Simulation summary

clean Mo(110) vs. a-Si₃N₄ bearing 4.3 NH₂/nm² and 4.3 NH/nm², initial uptake of Mo(C6H6)2 after the inhibitor acetylacetone (enol) (100 Pa; a full layer wherever it stays), partial pressure of the precursor: 10 Pa
functional: transition-state theory on optB88-vdW//r2SCAN+rVV10 (no better than guessing on published processes)
remark: r2SCAN+rVV10 missed its lab check on sticking probabilities; first steps on ideal surfaces, not a film's selectivity; one patch of a glass that a learned potential made; the slab has a lower form; this approach missed its lab check on selectivity; uptake on Mo(110) is rough; uptake on Si3N4 may be too low
log10 of the ratio of the uptake rate on Mo(110) to that on Si₃N₄ at 150 °C: -6.9
log10 of the ratio of the uptake rate on Mo(110) to that on Si₃N₄ at 250 °C: -4.9
log10 of the ratio of the uptake rate on Mo(110) to that on Si₃N₄ at 350 °C: -3.6